First-principles data

When a Zn atom (bonded to 4 O; 3.53 Å from the defect) at interstitial H (charge -1; as H on metal; nearest metals In at 1.9 Å, In at 2.3 Å, Ga at 3.2 Å, In at 3.2 Å and In at 3.3 Å) in low-density amorphous InGaZnO4 (5.53 g/cm³) is calculated with r²SCAN (remark: not checked against measurements; a learned potential made the glass; usually not the lowest form at this charge; without the cell's charged background, about 0.2 eV higher per unit of positive charge; with the core hole its sign may differ), the initial-state contribution to the Zn 1s binding energy shift from the average over Zn atoms in the defect-free film is -0.13 eV and the initial-state chemical shift of the Zn 1s XPS binding energy from the same atom's defect-free value is 0.02 eV. We ran r²SCAN on a Zn atom (bonded to 4 O; 3.96 Å from the defect) at an O vacancy holding two H (charge +2; as one H on metal and a hydroxyl; the missing O was bonded to 3 In; nearest metals In at 2.1 Å, In at 2.2 Å, In at 2.9 Å, Zn at 3.5 Å and In at 3.6 Å) in In-Zn-O in the amorphous phase (In:Zn at. ratio 1:5) (remark: not checked against measurements; a learned potential made the glass; without the cell's charged background, about 0.2 eV higher per unit of positive charge; with the core hole its sign may differ) and found that its initial-state contribution to the Zn 1s binding energy shift from the average over Zn atoms in the defect-free film is -0.23 eV and its initial-state chemical shift of the Zn 1s XPS binding energy from the same atom's defect-free value is 0.04 eV. We ran r²SCAN on a Zn atom (bonded to 3 O; to 4 O without the defect; 1.73 Å from the defect) at an O vacancy (charge 0; the missing O was bonded to 1 Ga and 2 Zn; nearest metals Ga at 1.5 Å, Zn at 1.7 Å, Zn at 1.7 Å, Zn at 3.4 Å and Zn at 3.4 Å) in amorphous In-Ga-Zn oxide (In:Ga:Zn = 1:1:4) (remark: not checked against measurements; a learned potential made the glass; with the core hole its sign may differ) and found that its initial-state contribution to the Zn 1s binding energy shift from the average over Zn atoms in the defect-free film is 0.89 eV and its initial-state chemical shift of the Zn 1s XPS binding energy from the same atom's defect-free value is 1.08 eV. We ran r²SCAN on a Zn atom (bonded to 4 O; 2.69 Å from the defect) at interstitial H (charge -1; as a hydroxyl; nearest metals In at 2.6 Å, Zn at 2.6 Å, In at 2.6 Å, Zn at 2.7 Å and In at 2.9 Å) in In-Zn-O in the amorphous phase (In:Zn at. ratio 1:1) (remark: not checked against measurements; a learned potential made the glass; it may ionize in a larger cell; metals trap two of the electrons, and in HSE06 such forms are almost never as stable as charge +1; without the cell's charged background, about 0.2 eV higher per unit of positive charge; with the core hole its sign may differ) and found that its initial-state contribution to the Zn 1s binding energy shift from the average over Zn atoms in the defect-free film is 0.19 eV and its initial-state chemical shift of the Zn 1s XPS binding energy from the same atom's defect-free value is 0.08 eV. When a Zn atom (bonded to 4 O; to 5 O without the defect; 2.62 Å from the defect) at an O vacancy holding two H (charge +2; as one H on metal and a hydroxyl; the missing O was bonded to 3 In and 1 Zn; nearest metals In at 2.0 Å, In at 2.5 Å, In at 2.6 Å, Zn at 2.6 Å and In at 3.6 Å) in amorphous 5:1:3 indium-gallium-zinc oxide is calculated with r²SCAN (remark: not checked against measurements; a learned potential made the glass; without the cell's charged background, about 0.2 eV higher per unit of positive charge; with the core hole its sign may differ), the initial-state contribution to the Zn 1s binding energy shift from the average over Zn atoms in the defect-free film is 0.50 eV and the initial-state chemical shift of the Zn 1s XPS binding energy from the same atom's defect-free value is 0.71 eV. We ran r²SCAN on a Zn atom (bonded to 4 O; 3.90 Å from the defect) at an O vacancy (charge +2; the missing O was bonded to 1 In, 1 Ga and 2 Zn; nearest metals In at 2.4 Å, Zn at 2.5 Å, Zn at 2.8 Å, Ga at 3.0 Å and Ga at 3.3 Å) in amorphous In-Ga-Zn oxide (In:Ga:Zn = 1:3:2) (remark: not checked against measurements; a learned potential made the glass; without the cell's charged background, about 0.2 eV higher per unit of positive charge; with the core hole its sign may differ) and found that its initial-state contribution to the Zn 1s binding energy shift from the average over Zn atoms in the defect-free film is 0.01 eV and its initial-state chemical shift of the Zn 1s XPS binding energy from the same atom's defect-free value is 0.23 eV. We ran r²SCAN on a Zn atom (bonded to 4 O; 3.93 Å from the defect) at an O vacancy holding one H (charge +1; as H on metal; the missing O was bonded to 3 In and 1 Zn; nearest metals Zn at 2.0 Å, In at 2.1 Å, In at 2.2 Å, In at 2.7 Å and Zn at 2.8 Å) in In-Zn-O in the amorphous phase (In:Zn at. ratio 1:3) (remark: not checked against measurements; a learned potential made the glass; without the cell's charged background, about 0.2 eV higher per unit of positive charge; with the core hole its sign may differ) and found that its initial-state contribution to the Zn 1s binding energy shift from the average over Zn atoms in the defect-free film is 0.11 eV and its initial-state chemical shift of the Zn 1s XPS binding energy from the same atom's defect-free value is 0.03 eV. When a Zn atom (bonded to 4 O; 2.71 Å from the defect) at an O vacancy (charge +2; the missing O was bonded to 1 Ga and 3 Zn; nearest metals Ga at 2.1 Å, Zn at 2.2 Å, Zn at 2.3 Å, Zn at 2.7 Å and Zn at 3.2 Å) in amorphous 2:1:2 indium-gallium-zinc oxide is calculated with r²SCAN (remark: not checked against measurements; a learned potential made the glass; includes a lasting rearrangement of the glass; without the cell's charged background, about 0.2 eV higher per unit of positive charge; with the core hole its sign may differ), the initial-state contribution to the Zn 1s binding energy shift from the average over Zn atoms in the defect-free film is 0.69 eV and the initial-state chemical shift of the Zn 1s XPS binding energy from the same atom's defect-free value is 0.39 eV. When a Zn atom (bonded to 4 O; 3.54 Å from the defect) at an O vacancy holding one H (charge -1; as H on metal; the missing O was bonded to 2 In and 2 Zn; nearest metals Zn at 1.8 Å, In at 2.0 Å, Zn at 2.3 Å, In at 2.7 Å and In at 3.7 Å) in amorphous 5:1:6 indium-gallium-zinc oxide is calculated with r²SCAN (remark: not checked against measurements; a learned potential made the glass; it may ionize in a larger cell; metals trap two of the electrons, and in HSE06 such forms are almost never as stable as charge +1; without the cell's charged background, about 0.2 eV higher per unit of positive charge; with the core hole its sign may differ), the initial-state contribution to the Zn 1s binding energy shift from the average over Zn atoms in the defect-free film is -0.32 eV and the initial-state chemical shift of the Zn 1s XPS binding energy from the same atom's defect-free value is -0.15 eV. We ran r²SCAN on a Zn atom (bonded to 4 O; 3.62 Å from the defect) at an O vacancy holding one H (charge -1; as H on metal; the missing O was bonded to 2 In, 1 Ga and 1 Zn; nearest metals In at 2.1 Å, Zn at 2.1 Å, Ga at 2.1 Å, In at 2.2 Å and Zn at 3.3 Å) in amorphous In-Ga-Zn oxide (In:Ga:Zn = 2:1:3) (remark: not checked against measurements; a learned potential made the glass; metals trap two of the electrons, and in HSE06 such forms are almost never as stable as charge +1; includes a lasting rearrangement of the glass; without the cell's charged background, about 0.2 eV higher per unit of positive charge; with the core hole its sign may differ) and found that its initial-state contribution to the Zn 1s binding energy shift from the average over Zn atoms in the defect-free film is -0.14 eV and its initial-state chemical shift of the Zn 1s XPS binding energy from the same atom's defect-free value is -0.15 eV. When a Zn atom (bonded to 4 O and 1 H; to 4 O without the defect; 2.01 Å from the defect) at interstitial H (charge -1; as H on metal; nearest metals Zn at 1.6 Å, Zn at 2.0 Å, Ga at 2.5 Å, In at 3.2 Å and In at 3.2 Å) in amorphous 4:2:3 indium-gallium-zinc oxide is calculated with r²SCAN (remark: not checked against measurements; a learned potential made the glass; usually not the lowest form at this charge; without the cell's charged background, about 0.2 eV higher per unit of positive charge; with the core hole its sign may differ), the initial-state contribution to the Zn 1s binding energy shift from the average over Zn atoms in the defect-free film is -0.25 eV and the initial-state chemical shift of the Zn 1s XPS binding energy from the same atom's defect-free value is -0.26 eV. When a Zn atom (bonded to 4 O; 2.78 Å from the defect) at interstitial H (charge +1; as a hydroxyl; nearest metals Ga at 2.4 Å, Zn at 2.7 Å, Zn at 2.8 Å, Zn at 2.9 Å and Ga at 3.0 Å) in amorphous 3:1:1 indium-gallium-zinc oxide is calculated with r²SCAN (remark: not checked against measurements; a learned potential made the glass; without the cell's charged background, about 0.2 eV higher per unit of positive charge; with the core hole its sign may differ), the initial-state contribution to the Zn 1s binding energy shift from the average over Zn atoms in the defect-free film is -0.06 eV and the initial-state chemical shift of the Zn 1s XPS binding energy from the same atom's defect-free value is 0.11 eV. We ran r²SCAN on a Zn atom (bonded to 4 O; 3.12 Å from the defect) at interstitial H (charge -1; as a hydroxyl; nearest metals Ga at 2.5 Å, Ga at 2.5 Å, Zn at 2.5 Å, Zn at 2.6 Å and Zn at 2.8 Å) in Ga-Zn-O in the amorphous phase (Ga:Zn at. ratio 1:1) (remark: not checked against measurements; a learned potential made the glass; metals trap two of the electrons, and in HSE06 such forms are almost never as stable as charge +1; without the cell's charged background, about 0.2 eV higher per unit of positive charge; with the core hole its sign may differ) and found that its initial-state contribution to the Zn 1s binding energy shift from the average over Zn atoms in the defect-free film is -0.15 eV and its initial-state chemical shift of the Zn 1s XPS binding energy from the same atom's defect-free value is 0.04 eV. When a Zn atom (bonded to 4 O; 3.82 Å from the defect) at interstitial H (charge +1; as a hydroxyl; nearest metals Ga at 2.4 Å, Zn at 2.4 Å, Zn at 2.4 Å, Zn at 2.7 Å and Zn at 2.9 Å) in Ga-Zn-O in the amorphous phase (Ga:Zn at. ratio 1:2) is calculated with r²SCAN (remark: not checked against measurements; a learned potential made the glass; includes a lasting rearrangement of the glass; without the cell's charged background, about 0.2 eV higher per unit of positive charge; with the core hole its sign may differ), the initial-state contribution to the Zn 1s binding energy shift from the average over Zn atoms in the defect-free film is -0.02 eV and the initial-state chemical shift of the Zn 1s XPS binding energy from the same atom's defect-free value is -0.16 eV. We ran r²SCAN on a Zn atom (bonded to 4 O; 3.34 Å from the defect) at interstitial H (charge -1; as H on metal; nearest metals Zn at 1.6 Å, Zn at 1.8 Å, Zn at 1.9 Å, Zn at 3.3 Å and Zn at 3.4 Å) in Ga-Zn-O in the amorphous phase (Ga:Zn at. ratio 1:5) (remark: not checked against measurements; a learned potential made the glass; usually not the lowest form at this charge; without the cell's charged background, about 0.2 eV higher per unit of positive charge; with the core hole its sign may differ) and found that its initial-state contribution to the Zn 1s binding energy shift from the average over Zn atoms in the defect-free film is -0.18 eV and its initial-state chemical shift of the Zn 1s XPS binding energy from the same atom's defect-free value is -0.42 eV. We ran r²SCAN on a Zn atom (neighbours O at 2.04, 2.07, 2.23, 2.29 and 2.39 Å; H at 1.71 Å; nearest metal Zn at 2.74 Å; 1.71 Å from the defect) at an O vacancy holding two H (charge 0; as two H on metals; the missing O was bonded to 2 In and 2 Zn; nearest metals Zn at 1.9 Å, In at 2.1 Å, In at 2.2 Å, Zn at 3.0 Å and Zn at 3.3 Å) in amorphous In-Zn oxide (In:Zn = 1:2) (remark: not checked against measurements; a learned potential made the glass; with the core hole its sign may differ) and found that its initial-state contribution to the Zn 1s binding energy shift from the average over Zn atoms in the defect-free film is -0.12 eV and its initial-state chemical shift of the Zn 1s XPS binding energy from the same atom's defect-free value is -0.09 eV. We ran r²SCAN on a Zn atom (bonded to 4 O; to 5 O without the defect; 2.29 Å from the defect) at an O vacancy holding two H (charge 0; as two H on metals; the missing O was bonded to 2 In and 2 Zn; nearest metals In at 2.1 Å, Zn at 2.2 Å, Zn at 2.3 Å, In at 2.3 Å and Zn at 3.3 Å) in In-Zn-O in the amorphous phase (In:Zn at. ratio 2:1) (remark: not checked against measurements; a learned potential made the glass; with the core hole its sign may differ) and found that its initial-state contribution to the Zn 1s binding energy shift from the average over Zn atoms in the defect-free film is -0.08 eV and its initial-state chemical shift of the Zn 1s XPS binding energy from the same atom's defect-free value is 0.39 eV. We ran r²SCAN on a Zn atom (bonded to 4 O; 3.15 Å from the defect) at an O vacancy (charge 0; the missing O was bonded to 4 In; nearest metals In at 1.9 Å, In at 2.2 Å, In at 2.6 Å, In at 2.7 Å and Zn at 3.2 Å) in amorphous 2:1:1 indium-gallium-zinc oxide (remark: not checked against measurements; a learned potential made the glass; with the core hole its sign may differ) and found that its initial-state contribution to the Zn 1s binding energy shift from the average over Zn atoms in the defect-free film is 0.23 eV and its initial-state chemical shift of the Zn 1s XPS binding energy from the same atom's defect-free value is 0.15 eV. When a Zn atom (neighbours O at 1.92, 1.98, 2.15, 2.22 and 2.30 Å; nearest metal Ga at 2.80 Å; 3.67 Å from the defect) at interstitial H (charge +1; as a hydroxyl; nearest metals Zn at 2.4 Å, Ga at 2.4 Å, Ga at 2.5 Å, Ga at 2.5 Å and Zn at 2.6 Å) in amorphous In-Ga-Zn oxide (In:Ga:Zn = 1:3:6) is calculated with r²SCAN (remark: not checked against measurements; a learned potential made the glass; includes a lasting rearrangement of the glass; without the cell's charged background, about 0.2 eV higher per unit of positive charge; with the core hole its sign may differ), the initial-state contribution to the Zn 1s binding energy shift from the average over Zn atoms in the defect-free film is -0.32 eV and the initial-state chemical shift of the Zn 1s XPS binding energy from the same atom's defect-free value is 0.26 eV. When a Zn atom (bonded to 4 O; 2.48 Å from the defect) at interstitial H (charge -1; as a hydroxyl; nearest metals In at 2.4 Å, Zn at 2.5 Å, In at 2.5 Å, In at 2.8 Å and In at 2.9 Å) in amorphous 4:1:1 indium-gallium-zinc oxide is calculated with r²SCAN (remark: not checked against measurements; a learned potential made the glass; metals trap two of the electrons, and in HSE06 such forms are almost never as stable as charge +1; includes a lasting rearrangement of the glass; without the cell's charged background, about 0.2 eV higher per unit of positive charge; with the core hole its sign may differ), the initial-state contribution to the Zn 1s binding energy shift from the average over Zn atoms in the defect-free film is 0.30 eV and the initial-state chemical shift of the Zn 1s XPS binding energy from the same atom's defect-free value is 0.04 eV. We ran r²SCAN on a Zn atom (bonded to 4 O; 2.86 Å from the defect) at an O vacancy (charge +2; the missing O was bonded to 1 Ga and 2 Zn; nearest metals Ga at 1.9 Å, Zn at 2.9 Å, Ga at 2.9 Å, Zn at 3.0 Å and Zn at 3.1 Å) in Ga-Zn-O in the amorphous phase (Ga:Zn at. ratio 2:1) (remark: not checked against measurements; a learned potential made the glass; without the cell's charged background, about 0.2 eV higher per unit of positive charge; with the core hole its sign may differ) and found that its initial-state contribution to the Zn 1s binding energy shift from the average over Zn atoms in the defect-free film is 0.25 eV and its initial-state chemical shift of the Zn 1s XPS binding energy from the same atom's defect-free value is 0.33 eV.